| crystal | symmetry | case | functional | result |
|---|---|---|---|---|
| Cu3Ni2 | C2/m | - | SevenNet-l3i5 (machine-learned potential) | lowest zone-center optical phonon frequency (negative if imaginary) 53.25 cm-1 |
| CsLaSeTe | R3m | - | GGA-PBEsol | lowest zone-center optical phonon frequency (negative if imaginary) 51.60 cm-1; average high-frequency dielectric constant 5.987; mean long-wavelength refractive index 2.447; ne − no -0.302 |
| TiNbSi2 | Pmc2_1, #26 | - | GGA-PBEsol | lowest zone-center optical phonon frequency (negative if imaginary) 155.1 cm-1; electron-phonon coupling constant λ 0.435; electronic mean free path at T = 300 K 4.869 nm |
| GeC | P4_2/mnm, #136 | on the lattice of SiC | GAM | lowest zone-center optical phonon frequency (negative if imaginary) -115.3 cm-1 |
| Heusler MnCo2Si | - | +1% biaxial strain in the (001) plane, other dimensions held | HSE | lowest zone-center optical phonon frequency (negative if imaginary) 261.9 cm-1 |
| KTlS | P2_1/m, #11 | - | HSE | lowest zone-center optical phonon frequency (negative if imaginary) 44.11 cm-1 |
| In2GaAlAs4 | P-4m2, #115 | on the lattice of In2GaAlSb4 | PET-OMat-S+D3(BJ) (machine-learned potential) | lowest zone-center optical phonon frequency (negative if imaginary) 49.22 cm-1 |
| AlZr2Au3 | P4/mmm, #123 | - | PET-OMAD-S (machine-learned potential) | lowest zone-center optical phonon frequency (negative if imaginary) 53.83 cm-1 |
| BaMoBiO6 | P312, #149 | on the lattice of BaMoSbO6 | SevenNet-l3i5 (machine-learned potential) | lowest zone-center optical phonon frequency (negative if imaginary) -41.64 cm-1 |
| Cs3TeO4Cl | P-43m, #215 | - | MACE-MPA-0 (machine-learned potential) | lowest zone-center optical phonon frequency (negative if imaginary) 33.68 cm-1 |
| HfAl5 | Cmmm | -1% uniaxial strain along [001] | r²SCAN | lowest zone-center optical phonon frequency (negative if imaginary) 151.1 cm-1 |
| TiSnPtSe6 | P312, #149 | - | r2SCAN+rVV10 | lowest zone-center optical phonon frequency (negative if imaginary) -86.88 cm-1 |
| ScSnTe | P4/nmm, #129 | - | HSE | lowest zone-center optical phonon frequency (negative if imaginary) -29.11 cm-1 |
| Sn3C | P-3m1, #164 | - | HSE | lowest zone-center optical phonon frequency (negative if imaginary) -29.17 cm-1 |
| Pd5Ag3 | Cmmm, #65 | -0.8% uniaxial strain along [010] | PET-OMAD-S (machine-learned potential) | lowest zone-center optical phonon frequency (negative if imaginary) 89.33 cm-1 |
| NaMoCl6 | R-3, #148 | +2% uniaxial strain along [0001] | PET-OMat-S (machine-learned potential) | lowest zone-center optical phonon frequency (negative if imaginary) 48.16 cm-1 |
| InSb-IV | Cmcm | - | optPBE-vdW | lowest zone-center optical phonon frequency (negative if imaginary) 18.36 cm-1 |
| CdPt5As | P4/mmm | - | HSE | lowest zone-center optical phonon frequency (negative if imaginary) 68.43 cm-1 |
| In5AlP4Bi2 | P3m1 | - | r²SCAN | lowest zone-center optical phonon frequency (negative if imaginary) 16.75 cm-1 |
| KVCl6 | R-3 | - | BEEF-vdW | lowest zone-center optical phonon frequency (negative if imaginary) 33.20 cm-1 |
| Cs2HgGeS4 | C2, #5 | - | GGA-PBEsol | lowest zone-center optical phonon frequency (negative if imaginary) 33.94 cm-1; average high-frequency dielectric constant 5.201; mean long-wavelength refractive index 2.281 |
| Ti2CuSn | P4/mmm, #123 | - | HSE12s | lowest zone-center optical phonon frequency (negative if imaginary) 109.3 cm-1 |
| NaHgBiS4 | I-4, #82 | - | r²SCAN | lowest zone-center optical phonon frequency (negative if imaginary) 33.16 cm-1 |
| Mg2HgZn2S5 | I-4m2, #119 | at 1.5 GPa | r²SCAN | lowest zone-center optical phonon frequency (negative if imaginary) 28.12 cm-1; average high-frequency dielectric constant 5.145; mean long-wavelength refractive index 2.268; ne − no -0.058 |
| β-MoSi2 | P6222 | - | BEEF-vdW | lowest zone-center optical phonon frequency (negative if imaginary) 191.5 cm-1 |
| GaAl2B2N5 | R3m | -1.5% biaxial strain in the (0001) plane | r²SCAN | lowest zone-center optical phonon frequency (negative if imaginary) 113.4 cm-1 |
| 3R-GaSe | - | -1% uniaxial strain along [1-100] | HSE06+D3 | lowest zone-center optical phonon frequency (negative if imaginary) 57.85 cm-1 |
| Tl2Al2SeTe3 | P3m1 | - | rVV10 | lowest zone-center optical phonon frequency (negative if imaginary) 15.64 cm-1 |
| ordered SnS0.5Se1.5 | Pm, #6 | - | rVV10 | lowest zone-center optical phonon frequency (negative if imaginary) 56.83 cm-1 |
| D022-Mn3Ga | - | -2% uniaxial strain along [001] | PET-OMat-S (machine-learned potential) | lowest zone-center optical phonon frequency (negative if imaginary) 179.6 cm-1 |
| MoVC2 | P6_3/mmc, #194 | - | GGA-PBEsol | lowest zone-center optical phonon frequency (negative if imaginary) 147.2 cm-1; 300 K lattice-scattering resistivity in the basal plane 36.52 micro-ohm cm; phonon-limited resistivity along the c axis at 300 K 53.95 micro-ohm cm; electron-phonon coupling constant λ 0.790; electronic mean free path at T = 300 K 2.221 nm |
| MoSi2-type Ti2Pd | - | -1.5% biaxial strain in the (100) plane | r²SCAN | lowest zone-center optical phonon frequency (negative if imaginary) 155.6 cm-1 |